rev-vdW-DF2 predicts that an interstitial oxygen impurity just beneath the (10-11) face of ruthenium (1.5 O atoms/nm², most stable site up to 2.15 Å deep) has a largest displacement of a host atom of 0.56 Å and a strain energy of the host lattice of 1.99 eV.